Computed values

- BaSrFe2Co2P4 (C222), 2 + 2 superlattice: SOGGA heat of formation -0.93 eV/atom